Calculated properties

- MgNi₅ intermetallic, (010)-oriented slab, about 11 Å thick, with Pt for the outermost Ni: GGA-PBEsol average nearest-neighbor distance 2.479 angstrom, height difference Δz between the highest and lowest atoms 9.632 angstrom, separation between a replacement atom and the closest atom in the rest of the thin film 2.604 angstrom
- CrGa3 (P42/mnm), neutral Ga-on-Cr antisite, 32-atom cell, Ga-rich: WC (remark: doubtful: it includes the strain energy of another functional's geometry) formation energy 1.40 eV
- orthorhombic PbVO₃Cl (001) (Pnma), 10.7 Å film: r2SCAN meta-GGA VBM depth below vacuum 7.55 eV
- orthorhombic BeZn₄Se₃Te₂ (Imm2), gallium substituting for zinc (site 2 of 4), 1 in 12: r2SCAN+D3(BJ) calculated widest DOS gap near the Fermi level EF 1.311 eV, calculated E_gap (HOMO-LUMO) 0.000 eV